Calculated properties

We ran r2SCAN on Ba3Pd4Zn2In2 (P-3m1, No. 164) and found that its volume-normalized absorption cross section of a small nanosphere in water (400–700 nm) is 26 μm²/μm³ and its volume-normalized absorption cross section of a small nanosphere in water (700–1350 nm) is 6.4 μm²/μm³.
We ran r2SCAN+SOC on C15H12ClFN2O5 (P-1, No. 2) and found that its spin splitting of the valence band is 0.00 meV, its valence-band spin-splitting coefficient α is 0.00 eV Å, its SOC-induced conduction-band spin splitting is 0.00 meV and its linear spin-splitting coefficient of the conduction band is 0.00 eV Å.
When CsZnScTe3 (Cmcm) is calculated with r2SCAN+rVV10, the shortest Zn–Te distance is 2.62 angstrom, the shortest Sc–Te distance is 2.95 angstrom and the shortest Cs–Te distance is 3.81 angstrom.
We ran r2SCAN on Sr2Pd6CuGe (C2/m) and found that its perceptual lightness L* is 79, its redness (a*) is -1, its b* coordinate in CIELAB colour space is 1 and its chroma C* is 2.
When Sc2PdZn16 (R3m) is calculated with r2SCAN, the main component Vzz of the EFG tensor at Pd is -0.46 ×10²¹ V/m², the EFG asymmetry parameter η at the Pd site is 0.00, the magnitude of e²qQ/h at the Pd site is 7.32 MHz and the highest zero-field quadrupole resonance frequency of the Pd nuclei is 2.20 MHz.
We ran r2SCAN on Li2PtAl2 (R-3m, No. 166) and found that its Li–Li nearest-neighbor distance is 2.56 angstrom and its shortest Pt–Al distance is 2.58 angstrom.
We ran r2SCAN+rVV10 shifted to the HSE06 gap on RbK2InBr4 (P2/m, No. 10) and found that its refractive index for 589 nm light polarised parallel to the b-axis is 1.84, its refractive index at 589 nm for light polarized almost perpendicular to the bc plane is 1.84 and its 589 nm refractive index for polarization 4° off the c-axis is 1.85.
When β-silicon carbide is calculated with r2SCAN, the E(VB) − E(VB−1) is 0.00 eV.
When PaTiI6 (P-31m, No. 162) is calculated with r2SCAN+U+rVV10, the distance to the convex hull is 0.0 meV/atom, the density is 5.22 g cm⁻³ and the ΔEf with SOC is -1.082 eV atom⁻¹.
When HfNbSe4 (C2/m) is calculated with r2SCAN+rVV10, the stiffness coefficient c44 is 48.5 GPa, the stiffness coefficient c55 is 32.0 GPa, the stiffness coefficient c66 is 17.9 GPa, the stiffness coefficient c15 is -7.9 GPa, the stiffness coefficient c25 is -2.6 GPa and the stiffness coefficient c35 is -29.9 GPa.
When Ti3NbAu2C2 (P3m1, No. 156) is calculated with r2SCAN, the stiffness coefficient c11 is 284 GPa, the stiffness coefficient c12 is 126 GPa, the stiffness coefficient c13 is 117 GPa, the stiffness coefficient c33 is 318 GPa, the stiffness coefficient c44 is 48.4 GPa and the stiffness coefficient c14 is -1.4 GPa.
We ran r2SCAN+U on MnSbF4 (I4_1/amd, No. 141) (remark: elastically unstable) and found that its stiffness coefficient c11 is 176 GPa, its stiffness coefficient c12 is 86.1 GPa, its stiffness coefficient c13 is 36.4 GPa, its stiffness coefficient c33 is 72.0 GPa, its stiffness coefficient c44 is -14.7 GPa and its stiffness coefficient c66 is 8.3 GPa.
When CeZn2 (Imma, No. 74) is calculated with r2SCAN, the volume-normalized absorption cross section of a small nanosphere in water (400–700 nm) is 20 μm²/μm³ and the volume-normalized absorption cross section of a small nanosphere in water (700–1350 nm) is 5.0 μm²/μm³.
We ran r2SCAN on Y2Ni2B2CN (P4mm, No. 99) and found that its reflectivity for light of wavelength 450 nm is 43 %, its reflectivity for light of wavelength 550 nm is 42 %, its reflectivity for light of wavelength 633 nm is 44 % and its reflectivity for light of wavelength 650 nm is 45 %.
We ran r2SCAN+rVV10 on TlAuCl2F2 (C2/c, No. 15) and found that its m*e (∥ layers) is 2.2 mₑ, its m*_DOS (electrons) is 5.7 mₑ, its effective density of states at the conduction band edge at 300 K is 3.4e+20 per cm³, its CB1–CB2 separation is 0.19 eV, its hole mass is 1.5 mₑ and its in-plane hole mass is 2.1 mₑ.
We ran r2SCAN on LaMnS3 (Pnma, No. 62) and found that its main component Vzz of the EFG tensor at La is -3.50 ×10²¹ V/m², its EFG asymmetry parameter η at the La site is 0.22, its magnitude of e²qQ/h at the La site is 17.4 MHz, its highest zero-field quadrupole resonance frequency of the La nuclei is 3.72 MHz, its main component Vzz of the EFG tensor at Mn is 0.69 ×10²¹ V/m² and its EFG asymmetry parameter η at the Mn site is 0.75.